First-principles data

crystal & symmetry & system & functional & remark & E$_{vac}$ − E$_{F}$ [eV] \\
\hline
RhCo & I41/amd & (110) surface, 9.0 Å film & DFT (PBEsol) & - & 4.56 \\
CrAl$_{3}$ & P6$_{3}$/mmc & (0001) surface, 9.1 Å film & PBEsol+SOC & - & 4.43 \\
TaFeGe & P-62m & (10-10) surface, 5.4 Å film & DFT (r2SCAN) & doubtful & 4.12 \\
PdTl$_{2}$ & I4/mcm & (101) surface, 6.5 Å film & HSEsol+SOC & - & 4.06 \\
nickel disulfide (NiS$_{2}$) & Pnnm & (100) surface, 18.1 Å film & r2SCAN+rVV10 & - & 5.21 \\
Co$_{2}$NiAl$_{3}$ & P3m1 & (11$\bar{2}$0) surface, 8.1 Å film & hybrid DFT (HSE06) & doubtful & 4.21 \\
ThIrSi$_{3}$ & I4mm & (100) surface, 4.2 Å film & DFT (r2SCAN) & - & 4.44 \\
Rh$_{3}$Al$_{4}$ & R$\bar{3}$m & (10$\bar{1}$1) surface, 10.7 Å film & HISS & - & 4.14 \\
Ta2Mo & P4/nmm & (001) surface, 9.8 Å film & DFT (LDA) & - & 3.76 \\
TaW3 & Immm & (010) surface, 9.0 Å film & DFT (r2SCAN) & - & 4.72 \\
Co8Al & I4/mmm & (110) surface, 10.5 Å film & BLYP & - & 3.88 \\
Cu3Au-type Pt$_{3}$In & - & (111) surface, 11.5 Å film & DFT (PBEsol) & - & 4.97 \\